Simulation summary

With DFT (r2SCAN), we obtain for an O atom (bonded to 3 Ga; 3.61 Å from the defect) at interstitial H (charge -1; as a hydroxyl; nearest metals In at 2.6 Å, Zn at 2.6 Å, Ga at 3.0 Å, Ga at 3.0 Å and Ga at 3.1 Å) in low-density amorphous InGaZnO4 (5.24 g/cm³) (remark: not checked against measurements; a learned potential made the glass; metals trap two of the electrons, and in HSE06 such forms are almost never as stable as charge +1; without the cell's charged background, about 0.2 eV higher per unit of positive charge; with the core hole its sign may differ) an initial-state O 1s binding-energy shift (relative to its element's mean in the defect-free film) of 0.41 eV and an initial-state O 1s binding-energy shift (relative to the same atom without the defect) of -0.06 eV.